DFT results

Tb2TiO5 [Pnma] | r2SCAN meta-GGA | mean Bader charge (Tb): 2.22 e | mean Bader charge (Ti): 2.28 e | mean Bader charge (O): -1.34 e
TiV$_{4}$Mo [P2$_{1}$/m, no. 11] | r2SCAN meta-GGA | quadrupole coupling size (Mo): 1.07 MHz | highest NQR line (Mo): 0.299 MHz
Zr3Ni2PtAl3 [P-62m] | r2SCAN meta-GGA | reflectance (450 nm): 52 % | reflectance (550 nm): 54 % | reflectance (633 nm): 54 % | reflectance (650 nm): 54 %
LiCaVO$_{4}$ [Cmcm, no. 63] | r2SCAN shifted to the HSE06 gap | onset of direct absorption at 1 per μm: 5.33 eV | calculated onset above band gap: 0.09 eV | onset of direct absorption at 10 per μm: 5.66 eV | direct absorption at 589 nm: 0.00 per μm | efficiency of an ideal solar cell 0.5 μm thick by direct absorption: 0.0 %
Au$_{2}$CuGa [Amm2, no. 38] | r2SCAN meta-GGA | volume: 15 Å³/atom
Y$_{8}$CoIn$_{3}$ [P6$_{3}$mc, no. 186] | r2SCAN meta-GGA | formation energy: -0.4 eV/atom
Sr$_{3}$NbAs$_{4}$ [Pnma, no. 62] | r2SCAN+rVV10 | field gradient Vzz (Nb): 5.44 ×10²¹ V/m² | field gradient's asymmetry (Nb): 0.28 | quadrupole coupling size (Nb): 42.1 MHz | highest NQR line (Nb): 6.97 MHz
BaIn$_{2}$Br$_{6}$ [R3, no. 146] | r2SCAN+rVV10 | mean electron effective mass: 0.63 m_e
Sr$_{2}$OBrCl [C2/m, no. 12] | r2SCAN+rVV10 shifted to the HSE06 gap | onset of direct absorption at 1 per μm: 5.05 eV | calculated onset above band gap: 0.20 eV | onset of direct absorption at 10 per μm: 6.10 eV | direct absorption at 589 nm: 0.00 per μm | efficiency of an ideal solar cell 0.5 μm thick by direct absorption: 0.0 %
NiCu$_{3}$Al$_{6}$ [P3m1, no. 156] | r2SCAN meta-GGA | bulk modulus: 125 GPa
MgPtIn2 [Cmcm] | r2SCAN meta-GGA | unscreened plasma energy of free electrons: 5.91 eV | least unscreened plasma energy over polarisations: 4.74 eV | lowest plasmon: 12.42 eV | plasmonic quality −ε1/ε2 at 633 nm: 0.11 | sunlight absorbed by an opaque piece: 34 % | daylight through a 10 nm film: 23 %
HfTi3Mn4 [P4/mmm] | r2SCAN meta-GGA | electrons per atom (filled shells, Hf 5d): 3.3 | band centre from the Fermi level (filled shells, Hf 5d): -2.14 eV | electrons per atom (filled shells, Ti 3d): 2.9 | band centre from the Fermi level (filled shells, Ti 3d): -1.58 eV | electrons per atom (filled shells, Mn 3d): 5.8 | band centre from the Fermi level (filled shells, Mn 3d): -2.25 eV